1. clean (110) facet of W, reaction [C2H3O2]* + MoO2(acac)2 → acac* + [C2H3O2]MoO2(acac)* (MoO2(acac)2 = bis(acetylacetonato)dioxomolybdenum) at a full inhibitor layer of acetic acid (bound by AcOH → C2H3O2* + ½ H2; 7.4 per nm²), at a gas pressure of 10 Pa, in a 1.48 nm² simulation cell: transition-state theory on r2SCAN+rVV10 (remark: not checked against measurements; a surface atom is drawn up, over an unknown barrier; from a constrained structure, not a true saddle; the final products' energy is unknown; with estimated vibrations) log₁₀ of the net reaction rate per surface site (s⁻¹) at 150 °C, side reactions ignored -78.3, log₁₀ of the net reaction rate per surface site (s⁻¹) at 250 °C, side reactions ignored -64.5, log₁₀ of the net reaction rate per surface site (s⁻¹) at 350 °C, side reactions ignored -55.1
2. clean TiN (100) facet, reaction [C4H9S]* + ZrCl4 → Cl* + [C4H9S]ZrCl3 at a full inhibitor layer of butanethiol (bound by BuSH → C4H9S* + ½ H2; 5.6 per nm²), at a gas pressure of 10 Pa, in a 1.78 nm² simulation cell: transition-state theory on r2SCAN+rVV10 (remark: not checked against measurements; from a constrained structure, not a true saddle; in the adsorbed product the ligand only bridges to the surface; other bonds change too; the reference layer relaxed to a lower form; the top may be a constrained point on the way into the layer; with estimated vibrations) log₁₀ of the net reaction rate per surface site (s⁻¹) at 150 °C, side reactions ignored -29.5, log₁₀ of the net reaction rate per surface site (s⁻¹) at 250 °C, side reactions ignored -24.1, log₁₀ of the net reaction rate per surface site (s⁻¹) at 350 °C, side reactions ignored -20.4
3. a-HfO2 slab with 6.7 surface OH per nm², reaction GaCl3 → GaCl2* + Cl* at a full inhibitor layer of aniline (bound by aniline + OH* → C6H6N* + H2O; 4.2 per nm²), at a gas pressure of 10 Pa, in a 1.19 nm² simulation cell: transition-state theory on optB88-vdW//r2SCAN+rVV10 (remark: not checked against measurements; from a constrained structure, not a true saddle; one patch of a glass that a learned potential made; the constraint may raise the top; the product can fall back, so it assumes a further step that takes 1 s; with estimated vibrations) log₁₀ of the net reaction rate per surface site (s⁻¹) at 150 °C, side reactions ignored -12.1, log₁₀ of the net reaction rate per surface site (s⁻¹) at 250 °C, side reactions ignored -12.4, log₁₀ of the net reaction rate per surface site (s⁻¹) at 350 °C, side reactions ignored -12.5
4. clean (0001) facet of Ru, reaction [C4H9Si]H* + Hf(NMe2)4 → [C4H9Si]Hf(NMe2)3* + HNMe2 (Hf(NMe2)4 = tetrakis(dimethylamido)hafnium) at a full inhibitor layer of butylsilane (bound by SiH3(nBu) → SiC4H10* + H2; 6.3 per nm²), less one molecule per cell,, at a gas pressure of 10 Pa, in a 1.57 nm² simulation cell: transition-state theory on optB88-vdW//r2SCAN+rVV10 (remark: not checked against measurements; from a constrained structure, not a true saddle; the final products' energy is unknown; the reference layer relaxed to a lower form; with estimated vibrations) log₁₀ of the net reaction rate per surface site (s⁻¹) at 150 °C, side reactions ignored -94.1, log₁₀ of the net reaction rate per surface site (s⁻¹) at 250 °C, side reactions ignored -77.4, log₁₀ of the net reaction rate per surface site (s⁻¹) at 350 °C, side reactions ignored -66.0
5. clean (111) facet of Cu, reaction [C4H3S]* + HfCp(NMe2)3 → NMe2* + [C4H3S]Hf(C5H5)(NMe2)2* (HfCp(NMe2)3 = (cyclopentadienyl)tris(dimethylamido)hafnium) at a full inhibitor layer of thiophene (bound by thiophene → C4H3S* + ½ H2; 4.7 per nm²), at a gas pressure of 10 Pa, in a 1.48 nm² simulation cell: transition-state theory on optB88-vdW//r2SCAN+rVV10 (remark: not checked against measurements; a structure isn't fully relaxed; from a constrained structure, not a true saddle; the final products' energy is unknown; with estimated vibrations) log₁₀ of the net reaction rate per surface site (s⁻¹) at 150 °C, side reactions ignored -38.1, log₁₀ of the net reaction rate per surface site (s⁻¹) at 250 °C, side reactions ignored -31.4, log₁₀ of the net reaction rate per surface site (s⁻¹) at 350 °C, side reactions ignored -26.7
6. a-SiO2 slab with 4.1 surface OH per nm², reaction O-[C3H9Si]* + Co(iPr-amd)2 → O-Co(iPr-amd)* + [C3H9Si]iPr-amd (Co(iPr-amd)2 = bis(N,N'-diisopropylacetamidinato)cobalt) at a full inhibitor layer of (dimethylamino)trimethylsilane (bound by SiMe3(NMe2) + H* → SiC3H9* + C2H7N; 2.8 per nm²), less one molecule per cell,, at a gas pressure of 10 Pa, in a 1.45 nm² simulation cell: transition-state theory on optB88-vdW//r2SCAN+rVV10 (remark: not checked against measurements; a higher saddle may lie on the way; an unconfirmed saddle; one patch of a glass that a learned potential made; the separated products may be too high; the slab has a lower form; with estimated vibrations) log₁₀ of the net reaction rate per surface site (s⁻¹) at 150 °C, side reactions ignored -32.3, log₁₀ of the net reaction rate per surface site (s⁻¹) at 250 °C, side reactions ignored -27.1, log₁₀ of the net reaction rate per surface site (s⁻¹) at 350 °C, side reactions ignored -23.5